DFT results

r2SCAN predicts that zinc-blende aluminum arsenide (space group F4̄3m) has a ΔEf of -0.63 eV/atom. In the lab, AlAs (F-43m) shows a formation enthalpy of -27.8 kcal/mol (298 K).
r²SCAN+rVV10 gives orthorhombic CsP₄N₇ (space group Pnma) a ΔEf of -0.69 eV/atom.
HSE06+D3 predicts that rhombohedral SnGeTe₂ (space group R3̄m) has a ΔEf of -0.18 eV/atom.
r²SCAN+rVV10 predicts that tetragonal ThLaTe (space group I4/mmm) has a ΔEf of -1.07 eV/atom.
r2SCAN predicts that cubic BeNi₂Li (space group Fm3̄m) has a ΔEf of -0.14 eV/atom.
r²SCAN+rVV10 gives WS3 (space group P21/m) a ΔEf of -0.41 eV/atom.
PBEsol gives Th2RuN2 (space group I4/mmm) a ΔEf of -1.33 eV/atom.
PBEsol gives tetragonal NaSi₂BO₆ (space group P4₃) a ΔEf of -2.65 eV/atom.
r2SCAN predicts that Nb3Co3Ni17P6 (space group R3m) has a ΔEf of -0.44 eV/atom.
vdW-DF3-opt2 predicts that rhombohedral NbCd₂AgF₆ (space group R3̄) (spin polarisation off) has a ΔEf of -2.24 eV/atom.
r2SCAN predicts that orthorhombic zinc tetrafluoroberyllate (space group Cmcm) has a ΔEf of -3.01 eV/atom.
r²SCAN+rVV10 predicts that Ag3SI (space group R3) has a ΔEf of -0.15 eV/atom.
LDA gives rhombohedral PdSb₆P (space group R3̄m) a ΔEf of -0.03 eV/atom.
r²SCAN+rVV10 predicts that half-Heusler RhTiSb has a ΔEf of -0.94 eV/atom.
HSE06 gives hexagonal WZnN₂ (space group P6₃/mmc) a ΔEf of -0.31 eV/atom.
r²SCAN+rVV10 predicts that monoclinic gallium niobate (space group C2/m) has a ΔEf of -2.60 eV/atom.
r2SCAN gives ZrO(ClO2)2 (space group C2) a ΔEf of -1.10 eV/atom.
r2SCAN gives Al3BC3 (space group P63/mmc) a ΔEf of -0.21 eV/atom.
r2SCAN gives monoclinic GeSi₂O₆ (space group P2₁/c) a ΔEf of -2.59 eV/atom.
r²SCAN+rVV10 predicts that monoclinic NbInOF₄ (space group P2₁/c) has a ΔEf of -2.88 eV/atom.
r2SCAN predicts that orthorhombic InCsSiS₄ (space group I222) has a ΔEf of -1.04 eV/atom.
r2SCAN gives Dion–Jacobson rubidium lanthanum tantalate a ΔEf of -3.21 eV/atom.
r2SCAN predicts that monoclinic SnTi₂O₆ (space group C2/c) has a ΔEf of -2.82 eV/atom.
r2SCAN predicts that antiperovskite PbSr₃O has a ΔEf of -1.67 eV/atom.